Computed values

Compound  Space group  System  Method  Result
V5RuGa2  P-4m2  Fe substituting for V (site 1 of 2), 1 in 20  r²SCAN  lattice constant a 4.690 Å; lattice constant c 4.794 Å; mean distance from the doped site to its 14 nearest neighbours 2.727 Å; change in volume per atom -0.914 %
triclinic Pt3Ge2Si2  P-1, #2  -  r²SCAN  lattice constant a 3.794 Å; lattice constant b 5.119 Å; lattice constant c 6.419 Å